Calculated properties

Within HISS, ZnSnPSb (space group Cc, #9) is found to have a calculated smallest valence-to-conduction band gap at the same k-point of 1.208 eV.
MgZn2SSe2 (space group Imm2, #44) was studied in r2SCAN meta-GGA, where its calculated smallest valence-to-conduction band gap at the same k-point equals 2.356 eV.
The (11-20) facet of LuTeH (space group P-6m2, #187) (slab thickness = 7.7 Å) was studied in r2SCAN meta-GGA, where its calculated smallest valence-to-conduction band gap at the same k-point equals 1.797 eV.
Within HSE06 hybrid DFT, the (010) facet of Rb2PdO2 (space group Cmc21, #36) (slab thickness = 5.6 Å) is found to have a calculated smallest valence-to-conduction band gap at the same k-point of 1.571 eV.